Calculated properties

G0W0@ωB97X-D3(BJ)//ωB97X-D3(BJ) run on gaseous AlH2(NEtMe), name: (ethylmethylamido)dihydridoaluminium (remark: not checked against measurements) finished: binding energy of the occupied level numbered 14 from the HOMO, degenerate sets counted once = 23.9 eV, binding energy of the occupied level numbered 15 from the HOMO, degenerate sets counted once = 27.4 eV